Formula, Symmetry, System, Functional, Remark, "Orbital MR (B ⊥ I, Bλ = 100 T nm, three-axis average) [%]", "Orbital MR (B ⊥ I, Bλ = 1000 T nm, three-axis average) [%]", "Longitudinal orbital magnetoresistance Δρ/ρ at Bℓ = 100 T nm, averaged over three axes [%]", "Longitudinal orbital magnetoresistance Δρ/ρ at Bℓ = 1000 T nm, averaged over three axes [%]"
ScAu4, I4/m, r2SCAN structure, HSE06 + Boltzmann transport with a constant mean free path, not checked against measurements, 1.1, 29, 0.73, 18
Ba2Bi, "I4/mmm, No. 139", cell and coordinates from the r²SCAN meta-GGA, LAK + Boltzmann transport with a constant mean free path, "not checked against measurements; without dispersion, so weakly bound layers or chains may lie too far apart", 4.9, 110, 2.7, 30
B20 AuBe, -, cell and coordinates from the r²SCAN meta-GGA, LAK + Boltzmann transport with a constant mean free path, not checked against measurements, 1.8, 59, 0.86, 24
marcasite-type CuSe2, -, "r²SCAN geometry, c < a < b setting", LAK + Boltzmann transport with a constant mean free path, not checked against measurements, 0.33, 12, 0.22, 7.1